First-principles data

Formula & Symmetry & Case & Method & Remark & Result \\
\hline
HfZr$_{2}$N & R$\bar{3}$m & - & r²SCAN & - & mean density of states in a window of roughly ±0.2 eV centred on E$_{F}$ 0.893 states/eV per atom; mean Fermi velocity ⟨v$_{F}$⟩ 3.139 10⁵ m/s \\
YNi4Zn8 & C2/m & Co substituting for Ni, 1 in 8 & HSE06 & - & mean density of states in a window of roughly ±0.4 eV centred on E$_{F}$ 0.406 states/eV per atom \\
CuAuO$_{2}$ & P6$_{3}$/mmc & - & r²SCAN & - & mean density of states in a window of roughly ±0.4 eV centred on E$_{F}$ 0.324 states/eV per atom; spin polarization P close to the Fermi level -14.03 %; maximum local spin moment 0.899 μB \\
Ga$_{5}$AlN$_{6}$ & C222 & V$_{N}^{0}$ defect (next to 1 Al and 3 Ga), supercell size: 24 atoms, reference: pure elements & r²SCAN & - & formation enthalpy 4.5 eV \\
Hf$_{2}$TiVO$_{8}$ & Pmmm & Ti$_{Hf}^{0}$ defect (site 2 of 2), supercell size: 36 atoms, reference: pure elements & r²SCAN+rVV10 & - & formation enthalpy 1.3 eV \\
Cs$_{2}$VF$_{4}$(001) surface & I4/mmm & film thickness 7.3 Å & HSE06 & not the ground state & avg. NN distance r$_{NN}$ 2.369 angstrom; film thickness measured between the outermost atomic centers 4.412 angstrom; shortest interatomic distance 2.073 angstrom \\
Rb$_{2}$NiF$_{4}$ & I4/mmm & - & PBEsol+DMFT & - & largest long-lived d-shell local moment in the paramagnetic state 1.932 μB; maximum equal-time d-shell moment 1.949 μB \\
ordered Ta$_{0.5}$Nb$_{0.5}$Cr$_{2}$ & I$\bar{4}$m2 & - & r²SCAN & - & mean density of states in a window of roughly ±0.4 eV centred on E$_{F}$ 0.995 states/eV per atom; energy of mixing ΔE$_{mix}$ (reference states: TaCr$_{2}$ and NbCr$_{2}$, both in space group Fd$\bar{3}$m) -0.043 meV atom⁻¹ \\
ordered W$_{0.4}$Mo$_{0.6}$Se$_{2}$ & - & S$_{Se}$ defect (site 2 of 5) in a sheet, 1-in-20 replacement & LDA & - & theoretical widest DOS gap near the Fermi level E$_{F}$ 1.575 eV; theoretical E$_{LUMO}$ − E$_{HOMO}$ 1.575 eV \\
YAu$_{2}$Ga$_{2}$ & I4/mmm & Y$_{Ga}^{0}$ defect, calculated in a cell of 25 atoms & LDA & - & mean density of states in a window of roughly ±0.4 eV centred on E$_{F}$ 0.426 states/eV per atom \\
Sr$_{3}$TiFe$_{2}$O$_{9}$ & P$\bar{3}$m1 & - & HSE06 & - & mean density of states in a window of roughly ±0.4 eV centred on E$_{F}$ 0.056 states/eV per atom; spin polarization P close to the Fermi level 82.30 %; maximum local spin moment 3.619 μB \\
Cd3Zn3S4Te2 & Cm & neutral Te-on-Zn antisite (site 1 of 3), 36-atom cell, from the pure elements & PBEsol & - & formation enthalpy 2.3 eV \\
AgInSe$_{2}$ & R$\bar{3}$m & Bi$_{Se}$ defect, with 12.5% bismuth & HSE06 & - & mean density of states in a window of roughly ±0.4 eV centred on E$_{F}$ 0.260 states/eV per atom \\
Ag2In2SiS6 & Cc & - & HSE06 & - & cell length a 12.30 angstrom; cell length b 7.273 angstrom; c 12.27 angstrom \\
ordered WS$_{0.25}$Te$_{1.75}$ & Pm & Se$_{Te}$ defect (site 6 of 7), 1-in-14 replacement & HSE12 & - & theoretical widest DOS gap near the Fermi level E$_{F}$ 1.090 eV; theoretical E$_{LUMO}$ − E$_{HOMO}$ 1.090 eV \\
Hf2NiGe2 & C2/m & (001) surface, 8.5 Å film & HSE06 & - & theoretical band gap 0.0 eV \\
CrCoTe$_{2}$Br$_{2}$ & P$\bar{1}$ & - & rVV10 & - & formation energy from the elements -0.4 eV per atom \\
ordered Cs$_{0.5}$Na$_{0.5}$PbBr$_{3}$ & R3 & Na$_{i}^{0}$ defect, calculated in a cell of 30 atoms & DD-PBE0 & - & theoretical E$_{LUMO}$ − E$_{HOMO}$ 0.000 eV \\
Hg5Zn2Te7 & F222 & In substituting for Hg (site 1 of 3), 1 in 10 & r²SCAN & - & theoretical E$_{LUMO}$ − E$_{HOMO}$ 0.000 eV \\
TlAlMo$_{2}$O$_{8}$ & P$\bar{3}$m1 & - & PBEsol & - & cell volume per atom 16 A^3/atom \\
ordered Cs$_{1.5}$Rb$_{0.25}$K$_{0.25}$AuP & Cm & - & PET-MAD-S 1.6 (machine-learned potential) & - & polycrystalline shear wave velocity 1.087 km/s; Debye temperature derived from elastic moduli 112.3 K \\
CdHfF$_{6}$ & - & (001)-oriented film, thickness of about 8 Å, with substitution of the outermost F by Br & optPBE-vdW & - & electron affinity χ 4.9 eV \\
Zr$_{3}$NbN$_{4}$(11$\bar{2}$0) surface & R$\bar{3}$m & film thickness 4.8 Å & PBEsol & - & electron work function 3.3 eV \\
Ti$_{2}$TaSi$_{6}$ & C222 & Nb$_{Ta}$ defect, 1-in-4 replacement & HSE06 & - & mean density of states in a window of roughly ±0.4 eV centred on E$_{F}$ 0.241 states/eV per atom \\